Calculated properties

Within HSE, ordered Sr0.5Ba0.5O2 (No. 5) (on the lattice of SrCaO4) is found to have a computed smallest direct gap of 4.325 eV.